Computed values

| compound | space group | case | theory | remark | result |
|---|---|---|---|---|---|
| NiPt$_{8}$(001) | I4/mmm, no. 139 | 5.8 Å film | PBEsol+DMFT | - | calculated energy band gap 0.00 eV |
| Cd$_{3}$ZnAs$_{4}$O$_{14}$ | P1, no. 1 | - | r2SCAN0 | doubtful: it includes the strain energy of another functional's geometry | mixing energy relative to Zn$_{2}$As$_{2}$O$_{7}$ and Cd$_{2}$As$_{2}$O$_{7}$ in the P$\bar{1}$ structure 2.225 meV/atom |